First-principles data

| Formula | System | Functional | Remark | Result |
|---|---|---|---|---|
| low-density a-InGaZnO₄ (ρ = 5.24 g/cm³) | O atom (bonded to 1 In, 1 Ga and 1 Zn; 3.01 Å from the defect) at interstitial H (charge -1; as H on metal; nearest metals In at 1.8 Å, In at 2.8 Å, Ga at 3.0 Å, Zn at 3.2 Å and In at 3.3 Å) | r²SCAN | such values missed their lab check; a learned potential made the glass; usually not the lowest form at this charge; includes a lasting rearrangement of the glass | quadrupole coupling C_Q of ¹⁷O 4.17 MHz; field-gradient asymmetry η 0.31 |
| amorphous In-Ga-Zn-O (In:Ga:Zn = 4:2:3) | O atom (bonded to 1 In, 1 Ga and 1 Zn; 3.37 Å from the defect) at interstitial H (charge -1; as a hydroxyl; nearest metals Zn at 2.7 Å, Ga at 2.7 Å, Zn at 2.7 Å, In at 2.8 Å and In at 3.0 Å) | r²SCAN | such values missed their lab check; a learned potential made the glass; metals trap two of the electrons, and in HSE06 such forms are almost never as stable as charge +1; includes a lasting rearrangement of the glass | quadrupole coupling C_Q of ¹⁷O 5.34 MHz; field-gradient asymmetry η 0.56 |
| amorphous In-Ga-Zn-O (In:Ga:Zn = 4:1:1) | O atom (bonded to 2 In, 1 Ga and 1 Zn; 3.66 Å from the defect) at interstitial H (charge -1; as a hydroxyl; nearest metals Ga at 2.5 Å, In at 2.6 Å, In at 2.7 Å, Ga at 2.8 Å and In at 3.1 Å) | HSE06 on r2SCAN geometries | such values missed their lab check; a learned potential made the glass; metals trap two of the electrons, and in HSE06 such forms are almost never as stable as charge +1; includes a lasting rearrangement of the glass | quadrupole coupling C_Q of ¹⁷O 3.15 MHz |
| amorphous In-Ga-Zn-O (In:Ga:Zn = 1:1:2) | O atom (bonded to 2 In, 1 Ga and 1 Zn; 2.83 Å from the defect) at an O vacancy (charge 0; the missing O was bonded to 1 In, 1 Ga and 1 Zn; nearest metals Ga at 1.4 Å, In at 1.8 Å, Zn at 2.4 Å, Zn at 3.2 Å and Zn at 3.3 Å) | LAK on r2SCAN geometries | such values missed their lab check; a learned potential made the glass | quadrupole coupling C_Q of ¹⁷O 1.23 MHz |
| amorphous In2O3 | O atom (bonded to 4 In at 2.15 to 2.23 Å), defect-free, quenched sample 4 | LAK on r2SCAN geometries | such values missed their lab check; a learned potential made the glass | quadrupole coupling C_Q of ¹⁷O -2.67 MHz |
| amorphous In-Ga-Zn-O (In:Ga:Zn = 2:2:1) | O atom (bonded to 3 In; 3.75 Å from the defect) at interstitial H (charge -1; as a hydroxyl; nearest metals Zn at 2.6 Å, In at 2.7 Å, In at 2.8 Å, In at 3.0 Å and Ga at 3.2 Å) | LAK on r2SCAN geometries | such values missed their lab check; a learned potential made the glass; metals trap two of the electrons, and in HSE06 such forms are almost never as stable as charge +1; includes a lasting rearrangement of the glass | quadrupole coupling C_Q of ¹⁷O 4.89 MHz |
| amorphous In-Ga-Zn-O (In:Ga:Zn = 5:1:3) | O atom (bonded to 2 In and 1 Ga; 2.48 Å from the defect) at interstitial H (charge -1; as H on metal; nearest metals In at 2.0 Å, In at 2.0 Å, Zn at 2.4 Å, Zn at 2.8 Å and In at 3.6 Å) | HSE06 on r2SCAN geometries | such values missed their lab check; a learned potential made the glass; usually not the lowest form at this charge | quadrupole coupling C_Q of ¹⁷O 3.97 MHz |
| amorphous In-Ga-Zn-O (In:Ga:Zn = 2:1:1) | O atom (bonded to 2 In, 1 Ga and 1 Zn at 1.94 to 2.22 Å), pristine, quenched model 1 | LAK on r2SCAN geometries | such values missed their lab check; a learned potential made the glass; the sign means little, as η is near 1 | quadrupole coupling C_Q of ¹⁷O -2.02 MHz |